Simulation summary

Formula & Space group & Case & Functional & Remark & Emission width at 300 K (hole capture at charge -2) [eV] \\
\hline
Cd2GeSiAs4 & I-4 & Si vacancy & r²SCAN+rVV10 with HSE06 band edges & further charges may be stable & 0.31 \\